Computed values

Crystal & Symmetry & Method & Re ε_r at 633 nm wavelength & ε_2 at 633 nm \\
\hline
hexagonal Ta2RhAl3 & P63/mmc, hexagonal & DFT-r2SCAN & 1.6 & 18 \\
orthorhombic AuIn4S3 & Pmmn, orthorhombic & r²SCAN+rVV10 & 7.5 & 9.5 \\
monoclinic V8MoRu2 & C2/m, monoclinic & DFT-r2SCAN & 1.9 & 34 \\
orthorhombic Y4Rh3Ge & Pmm2, orthorhombic & DFT-r2SCAN & -2.9 & 23 \\